| Formula | Space group | System | Method | Remark | Result |
|---|---|---|---|---|---|
| amorphous In-Ga-Zn oxide (In:Ga:Zn = 3:1:1) | - | Ga atom (with a share of the trapped electrons; neighbours O at 1.89, 1.91 and 1.95 Å; nearest metal In at 2.66 Å; 1.62 Å from the defect) at an O vacancy holding one H (charge -1; as H on metal; the missing O was bonded to 3 In and 1 Ga; nearest metals Ga at 1.6 Å, In at 1.8 Å, In at 2.3 Å, In at 2.7 Å and In at 3.4 Å) | DFT-r2SCAN | a learned potential made the glass; metals trap two of the electrons, and in HSE06 such forms are almost never as stable as charge +1 | excess s-electron population in the atomic sphere over that of the same atom in the absence of the defect 0.13 |
| clean wurtzite ZnO(10-10) surface | - | reaction GaMe3 → GaMe2* + Me* (dissociative adsorption), surface supercell of 1.34 nm² | r2SCAN+rVV10 | - | d(Ga–O) at the TS (bond formed) 1.96 Å; d(C–Zn) at the TS (bond formed) 2.04 Å; TS bond length of the Ga–C bond that is cleaved 2.54 Å; lower bound on the imaginary mode frequency at the first-order saddle point 55 1/cm |
| vacancy-compensated Zn-doped Pca2₁ Hf0.5Zr0.5O2, Zn on 3.12% of cation sites and vacancies on 1.56% of O sites | - | (111) film, biaxial strain ε = +2%, one quasi-random cation arrangement in a Zr16Hf15ZnO63 cell | DFT (LDA) | not checked against measurements | mean static dielectric constant at fixed strain 25.7; film k value (static, out-of-plane, fixed strain) 25.1; ε∞ (mean) 5.28; static dielectric constant along the long a axis at fixed strain 21.5; εb at fixed strain (static) 27.8; polar-axis (c) static dielectric constant, strain-clamped 27.7 |
| amorphous indium-zinc oxide (1:5 In:Zn) | - | O atom (bonded to 4 Zn; 3.79 Å from the defect) at interstitial H (charge -1; as a hydroxyl; nearest metals Zn at 2.4 Å, Zn at 2.5 Å, Zn at 2.7 Å, Zn at 2.8 Å and In at 2.8 Å) | HSE06 on r2SCAN geometries | such values missed their lab check; a learned potential made the glass; it may ionize in a larger cell; metals trap two of the electrons, and in HSE06 such forms are almost never as stable as charge +1; includes a lasting rearrangement of the glass | NQCC C_Q for ¹⁷O 1.39 MHz |
| oxygen vacancy with incorporated hydrogen near the interface between amorphous HfO2 and the amorphous Al2O3 beneath it | - | d_int = 0.1 Å (in a-Al2O3, from interface #1) | HISS | one site in one model; not checked against measurements | binding energy of H relative to a free H atom (positive if bound), charge state +1 before and after binding 3.83 eV; binding energy of H relative to a free H atom (positive if bound), charge state 0 before and after binding 2.09 eV; Eb(H) at EF = EC of a-HfO2 (vs. free H atom, Eb > 0 means bound) 3.23 eV |
| the gas-phase ligand exchange PtCl2(CO)2 + Al(C2H5)3 → Pt(C2H5)Cl(CO)2 + Al(C2H5)2Cl | - | - | transition-state theory with Eckart tunneling on PBE0-D3(BJ)//ωB97X-D3(BJ) | not checked against measurements; overstated, as the saddle lies below the reactants | log10 rate constant (cm3 molecule-1 s-1, 100 °C, high-P limit) -15.2; log10 rate constant (cm3 molecule-1 s-1, 200 °C, high-P limit) -15.5; log10 rate constant (cm3 molecule-1 s-1, 300 °C, high-P limit) -15.6; log10 rate constant (cm3 molecule-1 s-1, 400 °C, high-P limit) -15.6 |
| Ta (tantalum metal) | Im-3m | Ta-site Pd impurity at the mixed dislocation (b = 1/2⟨111⟩, character angle 71°), dislocation with b = 1/2⟨111⟩ lying along ⟨111⟩ in the (110) slip plane, defect–image distance 8.5 Å along the line | DFT-PBEsol | - | nearest-neighbor distance of Pd in the bulk 2.84 Å; Lowdin charge of Pd, bulk 0.38 e |
| HCOOH on the (110) surface of molybdenum precovered with 3.6 PF3 species per nm² | - | A = 1.12 nm² | rev-vdW-DF2 | this method missed its lab check on clean surfaces | adsorbate binding energy (negative = attractive) -1.84 eV; weakening of adsorption relative to the clean surface (positive if weaker) -0.15 eV |
| Cl/Si(100)-(2×1) (1 ML, one Cl per dimer atom) | - | C atom (in C4H11N; bonded to 3 C and N) of reacted tBuNH2 (bonded to the surface, from which Cl came loose), surface concentration Γ = 0.85 nm⁻² | r2SCAN ΔSCF on r2SCAN+rVV10 geometries | not checked against measurements; other products may be lower | core-level C 1s binding-energy shift (relative to C bonded to N and 3 C in gaseous tBuNH2) 0.60 eV; initial-state part of the C 1s shift (relative to C bonded to N and 3 C in gaseous tBuNH2) 2.26 eV; final-state (screening) part of the C 1s shift (relative to C bonded to N and 3 C in gaseous tBuNH2) -1.66 eV |
| clean surface of Al2O3 in the amorphous phase | - | surface Al atom (bonded to 5 O; 2.5 Å below the adsorbate-free surface's top heavy atom) beside intact adsorbed RuCp2, surface concentration Γ = 0.90 nm⁻² | HSE06 ΔSCF on r2SCAN+rVV10 geometries | its lab check passed, but had no case like this; one small patch, and a learned potential made the glass; its calibration, in a metal, may not carry over; a bond of the surface opens | Al 2p3/2 binding energy (referenced to the vacuum level of the adsorbate-free surface, calibrated to one measured line) 80.15 eV |
| the product complex of the gas-phase protolysis Ta(N(CH3)2)5 + N2H4 → Ta(N(CH3)2)4(NH2NH) + HN(CH3)2 | - | singlet | r2SCAN-D4//ωB97X-D3(BJ) | not checked against measurements | ΔH(298 K) relative to separated reactants -57.7 kJ/mol |
| Ge(100)-(2×1), with one H on each dimer atom | - | etch step (*Ge)2(*GeH)Ge• + SF4(g) → (*Ge)2(*GeH)GeF + SF3(g) (the dangling bond taking F from SF4), 1.28 nm² cell | HSE06-D3(BJ)//r2SCAN+rVV10 | a structure isn't fully relaxed; its k-points omit Γ, so the gap may be too wide | theoretical thin-slab band gap including surface states after the reaction step and removal of any gaseous product 1.75 eV; slab HOMO energy vs. vacuum after reaction, with any gas-phase product removed -5.41 eV; lowest unoccupied energy level of the slab relative to vacuum after the reaction step and removal of any gaseous product -3.66 eV |